DFT results

crystal	symmetry	case	method	remark	result
isolated O⁰–Nb⁰ atom pair	-	lowest electronic state found, relative to the separate atoms	scalar-relativistic Hartree-Fock	not checked against measurements	interatomic potential energy U(r) at r = 1 Å 37.15 eV; interatomic potential energy U(r) at r = 1.1 Å 19.63 eV; interatomic potential energy U(r) at r = 1.2 Å 9.261 eV; interatomic potential energy U(r) at r = 1.3 Å 3.040 eV; interatomic potential energy U(r) at r = 1.4 Å -0.607 eV
a free-standing (111) film of 5 cation layers cut from monoclinic (P21/c) HfO2	-	in-plane lattice relaxed, with areas as cut, bare	r2SCAN+rVV10	not checked against measurements	mean cation–O bond length for 2-coordinate O at the surface 1.98 Å; average Bader charge on surface O atoms bonded to 2 cations -1.26 e; mean cation–O bond length for 3-coordinate O at the surface 2.13 Å; average Bader charge on surface O atoms bonded to 3 cations -1.33 e; mean cation–O bond length for 4-coordinate O at the surface 2.19 Å; average Bader charge on surface O atoms bonded to 4 cations -1.34 e
alpha-quartz silica	-	complex formed by a substitutional S impurity at the O site and a substitutional C impurity at the O site, charge 0, atom: S with 1 C at 1.78 Å and 2 Si at 2.16 to 2.23 Å, part of the defect	r2SCAN ΔSCF	such values missed their lab check, which had only other elements	S 2p XPS chemical shift vs. S on the O site (q = 0) 1.65 eV; S 2p initial-state CLS vs. S_O (q = 0) 1.92 eV; S 2p XPS shift due to final-state effects (referenced to sulfur substituting for oxygen in the 0 charge state) -0.27 eV
gaseous Mo(iPrCp)2H	-	name: hydridobis(isopropylcyclopentadienyl)molybdenum	ωB97X-D3(BJ)	-	shortest distance from the central molybdenum atom to a ligand carbon atom 2.221 Å; maximum centre-to-ligand Mo–C distance 2.361 Å; center-to-ligand Mo-H separation 1.674 Å; H-Mo-iPrCp angle 100 degrees; iPrCp-Mo-iPrCp angle 160 degrees
a 5-atom Ir cluster on TiN(111), with a full layer of NH in the places of the next N	-	lowest heaped or upright form	r2SCAN+rVV10	an idealized termination	shortest intracluster Ir–Ir distance 2.34 Å; min. distance to a surface nitrogen atom 2.09 Å; sum of the Bader charges of the cluster atoms -0.09 e; μ_spin(cluster), Hirshfeld 4.7 μB; adhesion energy relative to the free cluster frozen in its supported geometry (positive = bound) 4.57 eV
product complex of the gas-phase protolysis Ru(EtCp)(dmpd) + HCl → Ru(EtCp)Cl + Hdmpd	-	singlet; Hdmpd: 2,4-dimethyl-1,3-pentadiene, dmpd: 2,4-dimethylpentadienyl	ωB97X-D3(BJ)	-	separation of the hydrogen and carbon atoms between which the reaction forms a bond 1.10 Å; bond order (Mayer) of the H–C bond formed on going from reactants to products 0.95
isolated Ga⁰–Ir⁰ atom pair	-	lowest electronic state found, head-on collision, by centre-of-mass energy	scalar-relativistic Hartree-Fock	not checked against measurements; lacks spin-orbit coupling, which matters here	distance of closest approach at 1 eV 1.972 Å; distance of closest approach at 3 eV 1.832 Å; distance of closest approach at 10 eV 1.627 Å; distance of closest approach at 30 eV 1.402 Å; distance of closest approach at 100 eV 1.132 Å
amorphous In2O3	-	In atom (bonded to 6 O; 2.44 Å from the defect) at interstitial H (charge +1; as a hydroxyl; nearest metals In at 2.4 Å, In at 2.4 Å, In at 2.8 Å, In at 2.9 Å and In at 3.3 Å)	r²SCAN	not checked against measurements; a learned potential made the glass; without the cell's charged background, about 0.2 eV higher per unit of positive charge; with the core hole its sign may differ	In 1s binding energy shift in the initial-state approximation, relative to the In mean in the pristine film 0.17 eV; initial-state indium 1s core-electron binding energy minus that of the same atom without the defect -0.04 eV
Ru(CO)₃ adsorbed on Ru(0001) already carrying 12.6 O adatoms per square nanometre	-	1.59 nm² cell	r2SCAN+rVV10//rev-vdW-DF2	the same calculation in rev-vdW-DF2 missed its lab check on clean surfaces	formation energy referenced to solid Ru and gas-phase CH₄, H₂O and H₂ 5.84 eV
gaseous TaF5(OH2)	-	name: aquapentafluorotantalum	B2GP-PLYP-D3(BJ)//ωB97X-D3(BJ)	not checked against measurements	adiabatic ionisation potential (AIP) for forming the rearranged cation 11.87 eV; EA_v 0.22 eV; adiabatic electron affinity 0.58 eV; anion vertical detachment energy 1.82 eV
substitutional O at the Ir site 0.3 Å below the Al/Ir-terminated IrAl(110) surface	-	O relaxes off the site	BEEF-vdW on rescaled rev-vdW-DF2 geometries	the same calculation in rev-vdW-DF2 missed its lab check on pure metals; metastable, as the impurity lies lower away from the site	substitution energy of O for Ir (O referenced to gas-phase H₂O minus H₂, Ir to solid Ir) 1.44 eV; segregation energy relative to the equivalent site 4.4 Å below the surface (negative if this site is favored) -1.13 eV
amorphous oxide with a metal composition of In:Ga:Zn = 4:1:1	-	O atom (bonded to 3 In and 1 Ga at 1.97 to 2.35 Å), defect-free, quenched sample 4	HSE06 on r2SCAN geometries	such values missed their lab check; a learned potential made the glass	C_Q (e²qQ/h) of ¹⁷O 2.38 MHz
NiAl(110) surface carrying 8.7 adsorbed chlorine atoms per nm², with no adsorbates beforehand	-	0.92 nm² cell	r2SCAN+rVV10	-	⟨q_Bader⟩ before modification, surface Al sites taking up 2 added Cl 1.51 e; mean Bader charge of surface Al bonded to 2 added Cl, after modification 2.02 e; initial mean bond distance to back-bonded Ni neighbours, intact bonds, for surface Al that takes up 2 added Cl 2.508 Å; mean d(Al–Ni) of intact back bonds, post-modification, surface Al with 2 added Cl 2.498 Å
amorphous gallium zinc oxide with an atomic Ga:Zn ratio of 1:1	-	O atom (bonded to 2 Ga and 1 Zn; to 1 Ga and 2 Zn without the defect; 3.46 Å from the defect) at an O vacancy (charge +2; the missing O was bonded to 1 Ga and 3 Zn; nearest metals Ga at 2.5 Å, Zn at 2.6 Å, Zn at 2.7 Å, Zn at 2.8 Å and Ga at 3.6 Å)	HSE06 on r2SCAN geometries	such values missed their lab check; a learned potential made the glass; includes a lasting rearrangement of the glass	C_Q (e²qQ/h) of ¹⁷O -4.94 MHz
all-amorphous La₂O₃-on-SiO₂ stack	-	Si atom (bonded to 4 O at 1.59 to 1.63 Å; 2.1 Å into the amorphous SiO2 from the interface) in a stack	HSE	one small model of the interface	ground-state IAO charge of Si 1.82 e
α-alumina	-	substitutional Cr impurity at the Al site, net spin 2 μB at charge +1 and 3 μB at charge 0	DD-r2SCAN + one-dimensional multiphonon theory with HSE06 coupling	such values missed their lab check badly, and real capture can be far faster	hole capture cross-section σp at 300 K via direct multiphonon emission, defect charge q = 0 before capture 3.3e-17 cm²
amorphous indium zinc oxide with an atomic In:Zn ratio of 1:3	-	Zn atom (bonded to 4 O; 3.19 Å from the defect) at an O vacancy holding one H (charge +1; as H on metal; the missing O was bonded to 1 In and 3 Zn; nearest metals Zn at 2.0 Å, Zn at 2.0 Å, In at 2.4 Å, Zn at 2.4 Å and Zn at 3.2 Å)	r²SCAN	such values missed their lab check; a learned potential made the glass	⁶⁷Zn C_Q 21.0 MHz; η (EFG) 0.87
NiSi₂ (nickel disilicide)	Fm-3m, no. 225	antisite Ni on the Si sublattice	PBEsol + dilute-defect thermodynamics with r2SCAN vibrations	not checked against measurements; which defect holds an off-stoichiometry is unsure	log10 of the equilibrium defect concentration per lattice site at 400 °C in the stoichiometric crystal -5.8; log10 ceq (per lattice site) at 400 °C, Ni-rich by 0.2 at.% -2.7; log10 ceq (per lattice site) at 400 °C, Si-rich by 0.2 at.% -10.3
HCl on the rutile SnO₂(110) facet, hydroxylated with 4.7 terminal and 4.7 bridging OH per nm²	-	coverage 0.78 per nm², intact	r2SCAN+rVV10	at best metastable, as a reacted form is lower in r2SCAN+rVV10	smallest H-acceptor separation among adsorbate-donated Cl-H···O hydrogen bonds 1.34 Å; maximum change in Cl–H bond length upon adsorption 0.170 Å
elementary step COH* → CO* + H* on the Si-terminated (011) surface of MnP-type RhSi (axes b < a < c)	-	-	optB88-vdW//rev-vdW-DF2	not checked against measurements	reaction energy for separately adsorbed reactants and products -1.47 eV
the aqueous cleavage of the Ge-Sn bond of GeF3-SnH3 (a cluster model of GeSn) by OH⁻	-	3 further explicit waters, etchant at 1 mol/L, associative path	ωB97M-V/C-PCM//B3LYP-D4	this method missed its lab check	TS4 Gibbs energy ΔG referenced to the separate reactants at 25 °C (transfer of hydrogen) 17.6 kJ mol⁻¹; Gibbs free energy of the product complex relative to the separated reactants at 25 °C -75.7 kJ mol⁻¹
TaSi₂ (tantalum disilicide)	P6₂22, no. 180	Li interstitial migration	r²SCAN	not checked against measurements	Em along [100] 1.31 eV; barrier to long-range 3D migration 1.68 eV; highest saddle-point energy along the Li diffusion path relative to bulk Li 4.03 eV
Cu₂Al₃	P-3m1, no. 164	r2SCAN structure	LAK + Boltzmann transport with a constant mean free path	the same calculation in r2SCAN missed its lab check	Hall carrier density at 295 K from the absolute value of the average Hall coefficient 2.17 ×10²² cm⁻³; μH(295 K) per nm of mean free path 2.05 cm² V⁻¹ s⁻¹
amorphous oxide with a metal composition of In:Ga:Zn = 1:1:2	-	O atom (bonded to 2 Ga and 2 Zn at 1.84 to 2.27 Å), defect-free, quenched sample 3	HSE06 on r2SCAN geometries	such values missed their lab check; a learned potential made the glass	C_Q (e²qQ/h) of ¹⁷O 5.79 MHz